First-principles data

Within GGA-PBEsol, ordered Ta0.25Nb0.75C (R-3m) is found to have a formation energy of -0.65 eV/atom.
A 2D form of HfSSe (P3m1) (5L) was studied in PBE+D3(BJ), where its cleavage energy equals 0.45 J/m2.